DFT results

r2SCAN+rVV10 run on MoHg8P15 (space group Cm) finished: calculated density = 7.00 g/cc, ΔE vs. competing phases = 181 meV/atom, cohesive energy Ec = 2.62 eV/atom, electronic density of states at the Fermi level N(EF) = 0.15 per eV per atom
r2SCAN+U run on Zn2Fe3RhO8 (space group P4_332) finished: calculated density = 5.81 g/cc, ΔE vs. competing phases = -8 meV/atom
r2SCAN run on CuAl (space group Pm-3m) finished: calculated density = 5.82 g/cc, ΔE vs. competing phases = 69 meV/atom, cohesive energy Ec = 3.91 eV/atom, electronic density of states at the Fermi level N(EF) = 0.26 per eV per atom; vs expt.: CuAl (body-centered orthorhombic): density = 5.13 g/cm³
LDA run on RhCu3H (space group P3m1) finished: calculated density = 9.93 g/cc, ΔE vs. competing phases = 31 meV/atom, electronic density of states at the Fermi level N(EF) = 0.37 per eV per atom